Computed values

compound	system	method	remark	result
Cl-covered Ge(001)-2×1	neutral Si atom on Ge's site, 1.28 nm² cell	r2SCAN+rVV10	this method missed its lab check	ΔE(9→6), negative when favorable 0.00 eV
Cl-terminated Si(001)-(2×1)	neutral As atom on Si's site, periodic surface cell, 2.36 nm²	RPBE//r2SCAN+rVV10	r2SCAN+rVV10 missed its lab check	ΔE(9→6), negative when favorable 0.01 eV; segregation energy from the ninth atomic layer to the top atomic layer, with that site's Cl gone to the gas as ½ Cl2 (negative if favourable) 0.41 eV
Cl-terminated Ge(001)-(2×1)	neutral Sn atom on Ge's site, periodic surface cell, 1.28 nm²	r2SCAN+rVV10	this method missed its lab check	ΔE(9→6), negative when favorable -0.01 eV
clean Ge(001)-(2×1) surface	neutral Sb atom on Ge's site, periodic surface cell, 1.28 nm²	RPBE//r2SCAN+rVV10	r2SCAN+rVV10 missed its lab check	ΔE(9→6), negative when favorable -0.15 eV
Br-terminated Si(001)-(2×1)	neutral P atom on Si's site, periodic surface cell, 2.36 nm²	r2SCAN+rVV10	this method missed its lab check	ΔE(9→6), negative when favorable 0.00 eV; segregation energy from the ninth atomic layer to the top atomic layer, with that site's Br gone to the gas as ½ Br2 (negative if favourable) 0.64 eV
Si(001)-(2×1)-H surface with the in-plane lattice strained +3.0% from its unstrained value	neutral Sb atom on Si's site, periodic surface cell, 2.51 nm²	HSE06-D3(BJ)//r2SCAN+rVV10	r2SCAN+rVV10 missed its lab check; its electronic state is in doubt	ΔE(9→6), negative when favorable -0.03 eV; segregation energy from the ninth atomic layer to the top atomic layer, with that site's H gone to the gas as ½ H2 (negative if favourable) -0.80 eV
Cl-terminated Ge(001)-(2×1)	neutral In atom on Ge's site, periodic surface cell, 1.28 nm²	HSE06-D3(BJ)//r2SCAN+rVV10	r2SCAN+rVV10 missed its lab check	ΔE(9→6), negative when favorable -0.02 eV; segregation energy from the ninth atomic layer to the top atomic layer, with that site's Cl gone to the gas as ½ Cl2 (negative if favourable) 1.12 eV
Cl-terminated Si(001)-(2×1)	neutral Pb atom on Si's site, periodic surface cell, 2.36 nm²	ωB97M-V//r2SCAN+rVV10	r2SCAN+rVV10 missed its lab check	ΔE(9→6), negative when favorable -0.01 eV